First-principles data

Within GGA-PBEsol, YTaO4 (I-4m2, no. 119) (using the ScTaO4 cell parameters) is found to have a lowest q = 0 optical phonon frequency ν_opt (minus sign if imaginary) of -56.61 cm-1, an average high-frequency dielectric constant of 4.566, a long-wavelength index of refraction (isotropic average) of 2.137 and a birefringence (n_e − n_o) of -0.117.

MgCd2Zn2O5 (R3m) was studied in PBE+D3(BJ) (remark: doubtful), where its lowest q = 0 optical phonon frequency ν_opt (minus sign if imaginary) equals 25.07 cm-1.

YIn2N3 (P-3m1) was studied in PET-MAD-S 1.6+D3(BJ) (machine-learned potential), where its lowest q = 0 optical phonon frequency ν_opt (minus sign if imaginary) equals 106.5 cm-1.

Within GGA-PBE, a sheet of ScSbSeTe2 is found to have a lowest q = 0 optical phonon frequency ν_opt (minus sign if imaginary) of 43.87 cm-1.

Within MACE-MPA-0 (machine-learned potential), Mn2ZrPbO6 (R3) is found to have a lowest q = 0 optical phonon frequency ν_opt (minus sign if imaginary) of 82.54 cm-1.

Within MACE-MPA-0 (machine-learned potential), PdGeAs (F-43m, no. 216) is found to have a lowest q = 0 optical phonon frequency ν_opt (minus sign if imaginary) of 121.8 cm-1.

hcp Y (P63/mmc, no. 194) was studied in PET-OMat-S (machine-learned potential), where its lowest q = 0 optical phonon frequency ν_opt (minus sign if imaginary) equals 77.24 cm-1.

Within PET-MAD-S 1.6 (machine-learned potential), Nb2CuAl (Pmmm, no. 47) is found to have a lowest q = 0 optical phonon frequency ν_opt (minus sign if imaginary) of 69.80 cm-1.

Ti2SiGe (P-6m2, no. 187) ((0001)-plane biaxial strain: -1.6%) was studied in r2SCAN meta-GGA, where its lowest q = 0 optical phonon frequency ν_opt (minus sign if imaginary) equals 187.3 cm-1.

Within PET-OMat-S (machine-learned potential), TiTaNb4N6 (P3m1, no. 156) is found to have a lowest q = 0 optical phonon frequency ν_opt (minus sign if imaginary) of 71.57 cm-1.

Within GGA-PBE, Sr6N2BiP (Fm-3m, no. 225) is found to have a lowest q = 0 optical phonon frequency ν_opt (minus sign if imaginary) of -43.62 cm-1.

Within PET-OMAD-S (machine-learned potential), AgLiClBr (P3m1, no. 156) is found to have a lowest q = 0 optical phonon frequency ν_opt (minus sign if imaginary) of 38.75 cm-1.

BaGa2H2 (P-3m1) (+3% uniaxial strain along [0001], other dimensions held) was studied in GGA-PBEsol, where its lowest q = 0 optical phonon frequency ν_opt (minus sign if imaginary) equals 94.00 cm-1.

Zn3SeTe2 (I-4m2, no. 119) was studied in r2SCAN+rVV10+SOC, where its lowest q = 0 optical phonon frequency ν_opt (minus sign if imaginary) equals 52.44 cm-1.

Within PET-OMat-S (machine-learned potential), CdHgBe2S4 (P3m1, no. 156) is found to have a lowest q = 0 optical phonon frequency ν_opt (minus sign if imaginary) of 27.45 cm-1.

L12 TiCo3 (Pm-3m) was studied in WC (remark: doubtful), where its lowest q = 0 optical phonon frequency ν_opt (minus sign if imaginary) equals 198.7 cm-1.

Within GGA-PBE, Al4NP2As (R3m, no. 160) is found to have a lowest q = 0 optical phonon frequency ν_opt (minus sign if imaginary) of 70.38 cm-1.

Within EAM (force field), CoAg3 (P-6m2, no. 187) is found to have a lowest q = 0 optical phonon frequency ν_opt (minus sign if imaginary) of 56.75 cm-1.

Within MACE-MPA-0 (machine-learned potential), CSiO4 (P321) is found to have a lowest q = 0 optical phonon frequency ν_opt (minus sign if imaginary) of -328.9 cm-1.

Within PET-OMat-S (machine-learned potential), K3Ag3Bi2 (P-6m2) is found to have a lowest q = 0 optical phonon frequency ν_opt (minus sign if imaginary) of -65.79 cm-1.

Within GGA-PBEsol, VO2 (Fm-3m) (remark: doubtful) is found to have a lowest q = 0 optical phonon frequency ν_opt (minus sign if imaginary) of -71.06 cm-1.

Within Tersoff (force field), SiGe (P21/m, no. 11) is found to have a lowest q = 0 optical phonon frequency ν_opt (minus sign if imaginary) of 125.6 cm-1.

InGaPAs (R3m) (-0.75% biaxial strain in the (0001) plane) was studied in PET-MAD-S 1.6 (machine-learned potential), where its lowest q = 0 optical phonon frequency ν_opt (minus sign if imaginary) equals 59.55 cm-1.

Within DFT-LDA, TiS2 (P63/mmc, no. 194) (uniaxial strain ε = -1.5% along [0001]) is found to have a lowest q = 0 optical phonon frequency ν_opt (minus sign if imaginary) of 22.66 cm-1.

Within SevenNet-0 (machine-learned potential), ZnSiN2 (R3m, no. 160) is found to have a lowest q = 0 optical phonon frequency ν_opt (minus sign if imaginary) of 164.1 cm-1.

Within SCAN, GeSi3 (R3m, no. 160) is found to have a lowest q = 0 optical phonon frequency ν_opt (minus sign if imaginary) of 89.30 cm-1.

Within GGA-PBE, InGaMgO4 (R3m) is found to have a lowest q = 0 optical phonon frequency ν_opt (minus sign if imaginary) of 96.50 cm-1, an average high-frequency dielectric constant of 4.050, a long-wavelength index of refraction (isotropic average) of 2.013 and a birefringence (n_e − n_o) of -0.051.

MgPdO2 (R-3m) (on the lattice of MgNiO2) was studied in MACE-MPA-0 (machine-learned potential), where its lowest q = 0 optical phonon frequency ν_opt (minus sign if imaginary) equals 120.4 cm-1.

HfTaC2 (P4/mmm, no. 123) (under 15 GPa pressure) was studied in GGA-PBE, where its lowest q = 0 optical phonon frequency ν_opt (minus sign if imaginary) equals 169.0 cm-1.

ThPt2Si2 (P4/nmm, no. 129) ((001)-plane biaxial strain: -3%) was studied in r2SCAN meta-GGA, where its lowest q = 0 optical phonon frequency ν_opt (minus sign if imaginary) equals 62.66 cm-1.

Within EAM (force field), Mg2Pb (Fm-3m) (+1.5% biaxial strain in the (001) plane) is found to have a lowest q = 0 optical phonon frequency ν_opt (minus sign if imaginary) of 151.9 cm-1.

Si2GeSn (P3m1, no. 156) ((0001)-plane biaxial strain: +1.5%) was studied in GGA-PBE, where its lowest q = 0 optical phonon frequency ν_opt (minus sign if imaginary) equals 59.32 cm-1.